Calculated properties

crystal & case & method & remark & result \\
\hline
low-density a-InGaZnO$_4$ model with ρ = 5.53 g·cm⁻³ & Ga atom (bonded to 4 O; 1.96 Å from the defect) at an O vacancy (charge +2; the missing O was bonded to 2 In, 1 Ga and 1 Zn; nearest metals Ga at 2.0 Å, Zn at 2.0 Å, In at 2.2 Å, In at 2.7 Å and In at 2.8 Å) & HSE06 on r²SCAN geometries & such values missed their lab check; a learned potential made the glass & quadrupole coupling C_Q of ⁷¹Ga 5.9 MHz \\
amorphous Ga2O3 & Ga atom (bonded to 5 O; to 6 O without the defect; 2.23 Å from the defect) at an O vacancy holding two H (charge +2; as one H on metal and a hydroxyl; the missing O was bonded to 4 Ga; nearest metals Ga at 1.8 Å, Ga at 2.1 Å, Ga at 2.2 Å, Ga at 2.4 Å and Ga at 3.3 Å) & LAK on r²SCAN geometries & such values missed their lab check; a learned potential made the glass & quadrupole coupling C_Q of ⁷¹Ga -12.2 MHz \\
amorphous indium gallium zinc oxide with an atomic ratio of In:Ga:Zn = 1:2:1 & Ga atom (bonded to 4 O; 3.87 Å from the defect) at an O vacancy (charge +2; the missing O was bonded to 3 Ga; nearest metals Ga at 2.5 Å, Ga at 2.7 Å, Ga at 3.3 Å, Zn at 3.3 Å and Zn at 3.4 Å) & r²SCAN & such values missed their lab check; a learned potential made the glass; includes a lasting rearrangement of the glass & quadrupole coupling C_Q of ⁷¹Ga 13.2 MHz; field-gradient asymmetry η 0.54 \\